| compound | theory | remark | reaction energy (electronic) [eV] | Gibbs free energy change at 200 °C for gaseous reactants and products each at 1 bar [eV] | Gibbs free energy change at 300 °C for gaseous reactants and products each at 1 bar [eV] | Gibbs free energy change at 400 °C for gaseous reactants and products each at 1 bar [eV] |
|---|---|---|---|---|---|---|
| reaction MoCp2Cl2(g) + 5/4 (CH3)2NNH2(g) → Mo(s) + 7/4 CpH(g) + 5/4 CH3NCH2(g) + 5/4 HCN(g) + 2 HCl(g) | r2SCAN+rVV10//rev-vdW-DF2 | this method missed its lab check, putting depositions too far uphill | 3.83 | 0.19 | -0.46 | -1.10 |
| reaction Pt(MeCp)(CH3)3(g) + CH3CH(CH3)OH(g) → Pt(s) + cyclo[C(CH2)CHCHCHCH](g) + CH3C(CH3)O(g) + 3 CH4(g) | RPBE//rev-vdW-DF2 | this method missed its lab check, putting depositions too far uphill | -1.71 | -3.87 | -4.27 | -4.66 |
| reaction [Al(CH3)2Cl]2(g) + 1/3 [CuI]3(g) → Cu(s) + Al(CH3)2I(g) + Al(CH3)Cl2(g) + CH3(g) | r2SCAN+rVV10//rev-vdW-DF2 | this method missed its lab check, putting depositions too far uphill | 2.14 | 0.70 | 0.43 | 0.17 |
| reaction Ti(N(CH3)2)3Cp(g) + 2 SiH3CH3(g) → TiSi2(s) + CpH(g) + HN(CH3)2(g) + 2 CH3NCH2(g) + 2 H2(g) + 2 CH4(g) | rev-vdW-DF2 | this method missed its lab check, putting depositions too far uphill | 2.17 | -1.19 | -1.85 | -2.50 |